{"formula": "A15 AuTa3", "xc": "r2SCAN", "calculated density [g cm⁻³]": 17.37, "avg. NN distance rNN [angstrom]": 2.682, "lattice parameter a [angstrom]": 5.210, "⟨d⟩ from the Ta site to its 14 NNs [angstrom]": 3.028, "expt.": "a = 5.222 Å (Cr3Si type)"}
{"formula": "CdHg2S2Se", "sg": "R3m", "xc": "r2SCAN", "calculated density [g cm⁻³]": 6.740, "avg. NN distance rNN [angstrom]": 2.575, "lattice parameter a [angstrom]": 4.243, "cell parameter along the c axis [angstrom]": 31.13, "⟨d⟩ from the Hg site to its 4 NNs [angstrom]": 2.592}